formula & space group & method & magnetic moment [μB/atom] \\
\hline
Ac5Th3Ti4N14 & P4mm & r²SCAN & 0.00 \\